Task: estimate the rev-vdW-DF2 result for a nanosheet of rhombohedral GeSb2Te4 (GST124) in R3m (1 ML).
Answer: cleavage energy 0.40 J/m²

Task: estimate the PBE+D3(BJ) result for a sheet of CuSnO2 in P4mm (4 layers).
Answer: cleavage energy 0.40 J/m²

Q: What does PBE+D3(BJ) give for a sheet of gray As in R-3m (3 layers)?
A: The cleavage energy is 0.83 J/m².

Q: What does PBE+D3(BJ) give for a nanosheet of 2H-cadmium(II) iodide in P-3m1 (4L)?
A: The cleavage energy is 0.23 J/m².

Q: What does SevenNet-0+D3(BJ) (machine-learned potential) give for a nanosheet of gamma-indium monoselenide in R3m (1 ML)?
A: The cleavage energy is 0.28 J/m².

Task: estimate the rev-vdW-DF2 result for a sheet of SnSi2C3 in Imm2 (1 layer) (remark: doubtful).
Answer: cleavage energy 0.33 J/m²

Task: estimate the PBE+D3(BJ) result for a sheet of α-SnO in P4/nmm (3 layers).
Answer: cleavage energy 0.58 J/m²

Q: What does rev-vdW-DF2 give for a nanosheet of rhombohedral FePTe3 in R-3 (2L) (remark: doubtful)?
A: The cleavage energy is 0.51 J/m².

Q: What does PBE+D3(BJ) give for a nanosheet of trigonal ZrMo2O8 (zirconium molybdate) in P-3m1 (3L)?
A: The cleavage energy is 0.46 J/m².

Q: What does PBE+D3(BJ) give for a sheet of HfVSe4 in P2/m (2 layers)?
A: The cleavage energy is 0.55 J/m².

Task: estimate the PET-OMat-S+D3(BJ) (machine-learned potential) result for a nanosheet of rhombohedral BiSbSTe2 in R3m (1 ML).
Answer: cleavage energy 0.40 J/m²

Task: estimate the PBE+D3(BJ) result for a nanosheet of monoclinic SnTiHf2S8 in Pm (1 ML).
Answer: cleavage energy 0.39 J/m²